Simulation summary

| formula | system | method | remark | kinetic isotope effect on the reverse rate, hydrogen over deuterium (at 125 °C) | kinetic isotope effect on the reverse rate, hydrogen over deuterium (at 400 °C) |
|---|---|---|---|---|---|
| O dangling bond (backed by one Si) near the interface of SiO2 on Si(001) | 3.8 Å into the amorphous SiO2 from interface 1, total charge 0, reaction: O-H + H′2 → O-H′ + HH′ | r2SCAN + harmonic transition-state theory | one path at one site in one model; only H's modes are counted; no tunnelling; the same calculation in HSE06 missed its lab check | 2.9 | 2.5 |
| near-interface oxygen vacancy in a-SiO₂/a-InGaZnO₄ | 2.2 Å into the amorphous InGaZnO4 from interface 2, total charge 0, reaction: the O vacancy + H2 → 2 H on its cations | r2SCAN + harmonic transition-state theory | one path at one site in one model; an end point may not be fully relaxed; the products have a lower arrangement; only H's modes are counted; no tunnelling; not checked against measurements | 2.0 | 1.7 |
| near-interface Si dangling bond with three O neighbours in SiO₂ on the polar 4H-SiC surfaces | 4.6 Å into the amorphous SiO2 from interface 1, the Si face, (0001), of 4H-SiC against SiO2, total charge 0, reaction: Si-H + HCl → Si-Cl + H2 | r2SCAN + harmonic transition-state theory | one path at one site in one model; the products have a lower arrangement; only H's modes are counted; no tunnelling; not checked against measurements | 1.7 | 1.8 |
| non-defect Zn-O bond near the interface of a-InGa₃Zn₂O₈ covered by a-HfO₂ | 0.3 Å into the amorphous HfO2 from interface 1, total charge 0, reaction: Zn-O + H2 → Zn-H + H-O | r2SCAN + harmonic transition-state theory | one path at one site in one model; the bonds that change differ from those named; the end differs between HSE06 and r2SCAN; only H's modes are counted; no tunnelling; not checked against measurements | 2.3 | 1.7 |
| near-interface oxygen vacancy in a-HfO₂/a-In₂O₃ | 1.6 Å into the amorphous In2O3 from interface 2, total charge +1, reaction: H in the O vacancy → the vacancy + H on a nearby anion | r2SCAN + harmonic transition-state theory | one path at one site in one model; may include a change elsewhere in the stack; the products have a lower arrangement; only H's modes are counted; no tunnelling; not checked against measurements | 4.9 | 2.6 |
| a Si dangling bond (backed by one Ge, one O and one Si) near the interface of SiO2 on Si0.5Ge0.5(001) strained to Si | 0.7 Å into the Si0.5Ge0.5 from interface 2, total charge 0, reaction: Si• + H2O → Si-OH + H | r2SCAN + harmonic transition-state theory | one path at one site in one model; the released atom ends up bonded, not free; only H's modes are counted, with one too many at the saddle; no tunnelling; not checked against measurements | 0.4 | 0.6 |
| near-interface oxygen vacancy in a-Al₂O₃/a-InGaZn₄O₇ | 6.7 Å into the amorphous InGaZn4O7 from interface 2, total charge 0, reaction: the O vacancy + H2 → 2 H on its cations | r2SCAN + harmonic transition-state theory | one path at one site in one model; the products have a lower arrangement; only H's modes are counted; no tunnelling; not checked against measurements | 2.2 | 1.7 |
| near-interfacial oxygen vacancy in the Al₂O₃/GaN(0001) system | 2.7 Å into the amorphous Al2O3 from interface 1, the Ga face, (0001), of GaN against Al2O3, total charge 0, reaction: the O vacancy + H2 → 2 H on its cations | r2SCAN + harmonic transition-state theory | one path at one site in one model; only H's modes are counted, with one too many at the saddle; no tunnelling; not checked against measurements | 1.6 | 1.2 |
| regular O atom near the a-Al₂O₃/a-InGaZnO₄ interface | 0.4 Å into the amorphous Al2O3 from interface 2, total charge +1, reaction: O-H → H on another O, sought towards the channel's middle | r2SCAN + harmonic transition-state theory | one path at one site in one model; only H's modes are counted, with one too many at the saddle; no tunnelling; not checked against measurements | 2.6 | 1.7 |
| near-interface oxygen vacancy in a-Al₂O₃/a-InGa₃Zn₂O₈ | 0.8 Å into the amorphous InGa3Zn2O8 from interface 2, total charge +2, reaction: H in the O vacancy + H on a nearby anion → the vacancy + H2 | r2SCAN + harmonic transition-state theory | one path at one site in one model; only H's modes are counted; no tunnelling; not checked against measurements | 1.9 | 1.9 |
| a Si dangling bond (backed by two Si and one O) near the interface of HfO2/SiO2 on Si(001) | 0.6 Å into the Si from interface 1, the upper (001) face of Si against SiO2, total charge +1, reaction: Si-H + H in a bond of the channel → bare Si + H2 | r2SCAN + harmonic transition-state theory | one path at one site in one model; only H's modes are counted; no tunnelling; the same calculation in HSE06 missed its lab check | 2.2 | 2.1 |
| a regular Zn-O bond near the interface of amorphous Al2O3 on amorphous In3GaZn2O8 | 0.6 Å into the amorphous In3GaZn2O8 from interface 2, total charge 0, reaction: Zn-O + H2 → Zn-H + H-O | r2SCAN + harmonic transition-state theory | one path at one site in one model; may include a change elsewhere in the stack; only H's modes are counted; no tunnelling; not checked against measurements | 1.6 | 1.4 |